First-principles data

W(NtBu)2(NMe2)2 adsorbed on bare bixbyite Y2O3(111), molecular adsorption, coverage 0.52 nm⁻² by r2SCAN+rVV10 → shortest bond from adsorbate N to surface Y 2.48 Å, shortest bond from adsorbate H to surface Y 2.46 Å, shortest bond from adsorbate W to surface O 2.06 Å, largest W-N bond length change upon adsorption 0.201 Å, largest C-N bond length change upon adsorption 0.024 Å, largest C-H bond length change upon adsorption 0.018 Å
w-aluminum nitride, Sb dopant on a N site, μ_tot(q = +6) = 0 μB, μ_tot(q = +5) = 1 μB by DD-r2SCAN (remark: one charge is never the lowest (negative U); an unsure charge correction) → mass-weighted atomic displacement between the relaxed +6 and +5 charge states 2.96 amu^½ Å, max. atomic displacement, +6/+5 0.22 Å
m-zirconia, Te dopant on an O site, charge -1, spin 1/2, on the O site with 3 Zr at a mean 2.09 Å, about C1 symmetry, nucleus: Zr with 7 O at 2.06 to 2.26 Å, 3.22 Å from the atom with the most spin by DD-PBE0 on HSE06 geometries → Voronoi spin population of the atom 0.044 electrons
amorphous Ga-Zn-O with Ga:Zn = 1:2, Ga atom (bonded to 5 O; 3.63 Å from the defect) at an O vacancy holding one H (charge +1; as H on metal; the missing O was bonded to 1 Ga and 2 Zn; nearest metals Ga at 1.7 Å, Zn at 1.9 Å, Zn at 3.3 Å, Zn at 3.3 Å and Ga at 3.3 Å) by HSE06 on r2SCAN geometries (remark: such values missed their lab check; a learned potential made the glass) → nuclear quadrupole coupling constant C_Q of ⁷¹Ga -11.6 MHz
NiSi2 (nickel disilicide) in Fm-3m, Hf dopant on a Si site by PBEsol on r2SCAN geometries (remark: not checked against measurements) → dissolution energy of Hf with elemental bulk Hf and Si as reference states 0.32 eV
silicon-rich hydrogenated amorphous silicon nitride (SiN:H) with 13% H (modelled as Si52N56H16), reaction Si-H + H2 → Si-H + H2 of one molecule with one Si-H bond, at one 1.49 Å bond picked as typical, with the attacked Si bonded to 1 H, 1 N and 2 Si, and the leaving H to 1 Si by r2SCAN+rVV10 (remark: not checked against measurements; the glass is a bond-switching model) → energy of the pre-reaction complex relative to the gas-phase molecule and the bare glass 0.42 eV
Cu2O (cuprous oxide) in Pn-3m, N dopant on an O site, μ_tot(q = 0) = 1 μB, μ_tot(q = -1) = 0 μB by HSE06 → E(0/−) - E_VBM 0.65 eV, E_CBM - E(0/−) 1.38 eV
amorphous Si2N2O with surface concentrations [NH2] = 1.7 nm⁻², [OH] = 3.4 nm⁻² and [NH] = 3.4 nm⁻², etch step (*NH)(*O)Si(OH)2 + H2O(g) → (*O)Si(OH)3 + *NH2 (H2O breaking the Si-N back bond; once the site has reacted with 1 H2O), Si center with bond distances of 1.62, 1.63 and 1.66 Å to O and 1.71 Å to N before reaction, 1.71 Å bond cleaved, 1.18 nm² simulation cell by r2SCAN+rVV10 (remark: this method missed its lab check on barriers; its edge-sharing tetrahedra may be unusually reactive; one patch of a glass that a learned potential made; one site of one small amorphous model; the surface is metastable, as it has a lower form) → reaction barrier measured from the adsorbed initial state 2.10 eV, transition-state energy relative to the separated reactants 1.34 eV, reverse activation energy 0.53 eV
AlClI2 on η2-CuAl(001) with mixed Al/Cu termination (cell axes ordered b < c < a) by rev-vdW-DF2 (remark: this method missed its lab check) → Ead (negative = bound) -2.44 eV, formation energy relative to Al(s), HCl(g), HI(g) and H2(g) -5.24 eV
aqueous-phase Si–H bond scission by H2O with H3PO4 assistance in the Si model cluster Si(SiH3)2(OH)-H, 3 additional explicit water molecules, 1 M etchant, associative mechanism by r2SCAN-D4/SMD//B3LYP-D4 (remark: this method missed its lab check) → activation free energy at 25 °C (largest rise from the reactants or any earlier minimum) 92.5 kJ/mol, log10 of the reaction rate per bond in 1/s from the Eyring equation at 25 °C with 1 M etchant -3.4
2H-MoS2:N (P63/mmc, [N] = 5.8×10²⁰ cm⁻³, 1.56% of S sites), bulk layered host at its undoped r2SCAN+rVV10 lattice constants, regularly spaced neutral dopants, without spin-orbit effects by TASK on r2SCAN+rVV10 geometries (remark: the same calculation in HSE06 missed its lab check; the band edge that is followed isn't the host's outermost in this method) → computed shift in band-gap energy when the undoped host is given as many holes, balanced by a uniform negative background charge 0.005 eV
3C-silicon carbide in F-43m, Au dopant on a Si site, μ_tot(q = -1) = 2 μB, μ_tot(q = -2) = 1 μB by DD-r2SCAN (remark: the spin is unsure) → mass-weighted atomic displacement between the relaxed -1 and -2 charge states 0.94 amu^½ Å, max. atomic displacement, -1/-2 0.05 Å
CCF3/Ir(100) adsorption system by rev-vdW-DF2 → shortest C–Ir bond length between adsorbate and surface 2.15 Å, C–C bond length in the adsorbate 1.52 Å, C-F bond length of the adsorbed species 1.36 Å
CO2 adsorbed on fluorinated rutile SnO2(110) with 4.7 terminal and 4.7 bridging F per nm², molecular adsorption, coverage 0.78 nm⁻² by r2SCAN+rVV10 in VASP (remark: not checked against measurements; depends on the slab's thickness) → energy of adsorption, negative when adsorption is favorable -0.34 eV
MoSi2 (molybdenum disilicide) in I4/mmm, dissolved Ir, rich limits from the elemental reference phases or the onset of spontaneous vacancy formation, neglecting secondary compound phases by optB86b-vdW on r2SCAN geometries (remark: the same calculation in r2SCAN missed its lab check; may not be converged with the cell's size; this route is in doubt) → equilibrium activation energy for diffusion by the Mo vacancy mechanism, relative to its most stable site (Mo-rich limit) 9.13 eV, Mo-rich equilibrium activation enthalpy of diffusion via V_Si, with its most stable site as the zero of energy 2.64 eV, Si-rich equilibrium activation enthalpy of diffusion via V_Mo, with its most stable site as the zero of energy 7.75 eV, equilibrium activation energy for diffusion by the Si vacancy mechanism, relative to its most stable site (Si-rich limit) 5.40 eV
HfF4(100) with a single extra HfF4 formula unit, reaction Hf* + CO(g) → Hf(CO)* at the added Hf atom (originally bonded to 6 F), in-plane supercell area: 1.52 nm2 by rev-vdW-DF2//r2SCAN+rVV10 (remark: not checked against measurements) → reaction energy of ligand uptake -0.46 eV
hydroxylated monoclinic HfO2(-111), with 2.3 terminal OH, 2.3 bridging OH and 2.3 H2O per nm², C atom (in C4H12NSi; bonded to 2 H, N and C; C-N 1.50 Å, C-C 1.53 Å) of the adsorbed product of the step O-H* + SiH2(NEt2)2 → O-SiH2(NEt2)* + HNEt2, coverage 0.76 per nm² by r2SCAN+rVV10 (remark: the product may have lower forms) → r(C-H) 1.09 Å, perpendicular height above the outermost heavy atom of the adsorbate-free substrate 1.2 Å
P segregated to the coincidence interface between Cu(111) and Ti(0001), one impurity atom per 0.66 nm², near-coincidence match of 4:3 surface cells, in-plane rotation 30°, misfit accommodated by straining the titanium -0.6% and -0.6% by RPBE (remark: not checked against measurements; an idealized interface, with no sites tried inside the Ti) → segregation energy at the preferred site with respect to the substitutional position in bulk Cu (negative = exothermic) -0.66 eV
Si4O5N2/Si(001) interface, Si atom (bonded to 1 O at 1.62 Å, 2 N at 1.70 to 1.78 Å and 1 Cl at 2.07 Å; bonded to the added Cl; 4.1 Å into the amorphous Si4O5N2 from the interface) at a Si dangling bond (backed by two N and one O) with added Cl (charge 0; 4.2 Å into the amorphous Si4O5N2 from the interface) in a stack by HSE06 (remark: one small model of the interface) → q_IAO(Si) in the ground state 1.52 e
amorphous-phase Ti54Al36O10, melt-and-quench method by PBEsol (remark: a learned potential made the glass) → N(EF) 0.86 states/(eV atom)
the reaction Ni(CH2CHCH2)2* → Ni(CH2CHCH2)* + CH2CHCH2* on Al-terminated Ni2Al3(10-11) by rev-vdW-DF2 → Ni-C separation at the saddle point for the dissociating bond 2.78 Å, magnitude of the imaginary frequency at the transition state in the rigid-slab approximation 66 cm^-1, net Bader charge of the adsorbate at the transition state -2.70 e, ZPE correction to Ea,fwd 0.00 eV
heterobilayer of HfSSe over HfS2, stacked AbC CaB, with atomic planes S, Hf, Se from the bottom up in the upper layer, stacking sequence read from the bottom up, capital letters denote anions, lattice-matched by strain by r2SCAN+rVV10 (remark: not checked against measurements) → bilayer energy minus that of the AbC AbC stacking sequence 73.46 meV per unit cell, perpendicular distance between facing atomic planes of neighbouring layers 3.593 Å, potential step (top vacuum minus bottom vacuum) -35.7 mV
pristine (110) facet of GaP, reaction H2S(g) → SH* + H* (dissociative adsorption; SH goes to the Ga atom and H to the P atom) at two bonded surface atoms (bare Ga and bare P), computational cell spanning 1.25 nm^2 by transition-state theory on r2SCAN+rVV10 (remark: this method missed its lab check on barriers) → log10 of the number of barrier crossings per second per free site from the gas at 1 Torr and 400 °C 2.9, log10 of the number of barrier crossings per second per free site from the gas at 1 Torr and 550 °C 2.9, log10 of the number of barrier crossings per second per free site from the gas at 1 Torr and 700 °C 2.9, base-10 log of the elementary-step rate constant, in s⁻¹, from the adsorbed initial state at 400 °C 6.9, base-10 log of the elementary-step rate constant, in s⁻¹, from the adsorbed initial state at 550 °C 8.0, base-10 log of the elementary-step rate constant, in s⁻¹, from the adsorbed initial state at 700 °C 8.8
homogeneous gas reaction in which RuCl4 and GeH4 swap ligands to yield RuHCl3 and GeH3Cl by transition-state theory with Eckart tunneling on ωB97M-V//ωB97X-D3(BJ) (remark: not checked against measurements; a ground state's spin is unsure; spin-contaminated) → log10 of the reaction efficiency k/k_coll at 100 °C in the high-pressure limit -13.2, log10 of the reaction efficiency k/k_coll at 200 °C in the high-pressure limit -11.2, log10 of the reaction efficiency k/k_coll at 300 °C in the high-pressure limit -9.8, log10 of the reaction efficiency k/k_coll at 400 °C in the high-pressure limit -8.8
(110)-stacked superlattice of perovskite-structured SrTiO3 and SrHfO3, 2/2 SL, zero-stress cell, space group 7 (Pc), pseudocubic frame, a ≤ b, single domain at 0 K, mechanically clamped by PBEsol (remark: the same calculation in r2SCAN+rVV10 missed its lab check; the cell is polar, so this may be a frozen ferroelectric's response; omits the quantum motion that keeps real SrTiO3 non-polar) → lowest principal static dielectric constant 30.3, median eigenvalue of the static permittivity tensor εs 60.0, max. principal static k-value 66.9
amorphous SiO2 with 4.1×10¹⁴ OH/cm², reaction O-H* + O-GeI3* → (O)2GeI2* + HI (later ligand exchange; following O-H* + GeI4 → O-GeI3* + HI; the grafted Ge is bonded to one O of the surface), 1.45 nm² simulation cell by ωB97M-V//r2SCAN+rVV10 (remark: not checked against measurements; one patch of a glass that a learned potential made) → net reaction energy to the desorbed, separated products 1.03 eV, reaction energy, final state = products on the surface before desorption 0.67 eV, E_des of the gaseous product 0.35 eV
CH3CHO adsorbed on Al-terminated NiAl(100) by rev-vdW-DF2 → shortest C–Al bond length between adsorbate and surface 2.11 Å, shortest O–Al bond length between adsorbate and surface 1.88 Å, d_max(C-H) within the adsorbate 1.11 Å, C–C bond length in the adsorbate 1.52 Å, C-O bond length of the adsorbed species 1.51 Å
amorphous In-Ga-Zn oxide (In:Ga:Zn = 5:1:6), H atom (neighbours In at 1.87 Å (which has 5 O), In at 2.08 Å (6 O); nearest O at 2.58 and 2.59 Å) at interstitial H (charge -1; as H on metal; nearest metals In at 1.9 Å, In at 2.1 Å, Zn at 2.7 Å, Zn at 2.9 Å and In at 3.1 Å) by r²SCAN (remark: such values missed their lab check, which had only other elements; a learned potential made the glass; usually not the lowest form at this charge) → electric quadrupole coupling constant C_Q of the ²H nucleus 0.053 MHz, asymmetry ηQ of the quadrupole coupling tensor 0.08
amorphous In-Zn oxide (In:Zn = 2:1), O atom (of a hydroxyl; neighbours Zn at 1.91 Å (which has 4 O), In at 2.30 Å (6 O); H at 0.976 Å; 0.98 Å from the defect) at interstitial H (charge +1; as a hydroxyl; nearest metals Zn at 2.4 Å, In at 2.6 Å, In at 2.8 Å, In at 2.9 Å and In at 3.0 Å) by LAK ΔSCF on r2SCAN geometries (remark: a learned potential made the glass; the structure isn't a minimum in HSE06; without the cell's charged background, about 0.2 eV higher per unit of positive charge) → oxygen 1s core-level binding energy minus its mean value in the film without defects 1.46 eV
single O vacancy near where noncrystalline Al2O3 meets the (001) face of SnO, interface 2, depth 6.1 Å into a-Al2O3, 3 aluminum neighbors by HSE06+D3(BJ) (remark: one site in one model; this method missed its lab check) → isotropic HFCC (27Al) of the atom with the largest spin population, charge state +1 741.9 MHz
anatase TiO2 co-doped with 1 Zn and 1 W on Ti sites per 16 formula units, Pmm2 symmetry, lowest in energy of the configurations tested, relaxed at zero stress by r2SCAN+rVV10 (remark: not checked against measurements) → average bond length dav of Ti 1.943 Å, effective number of nearest neighbors around Ti 5.9, average bond length dav of Zn 2.040 Å, effective number of nearest neighbors around Zn 5.7, average bond length dav of W 1.905 Å, effective number of nearest neighbors around W 5.9
corundum-type gallium oxide, Ar interstitial defect, atoms exchanged with reservoirs of the pure elements by rev-vdW-DF2 with HSE06 band edges (remark: a lower state may be missing; not checked against measurements) → formation energy with the Fermi level at midgap 9.05 eV, preferred defect charge q with the electron chemical potential at mid-gap 0.00 e